First-principles data

A C–O defect pair (CAs–OAs) in aluminum arsenide (defect charge 0, Cs point symmetry) was studied in RPBE at r²SCAN's lattice (remark: further local modes may be missing), where its smallest bond length r(C–Al) at the defect centre (64-site cell, one-point Brillouin-zone sampling) equals 1.960 Å and its O–Al separation averaged over 3 neighbours of the defect's oxygen atom (64-site supercell, single-k-point sampling) equals 1.943 Å.